Computed values

CaCd4O5 (P-6m2, #187)
functional: r2SCAN meta-GGA
cell volume per atom: 16 A^3/atom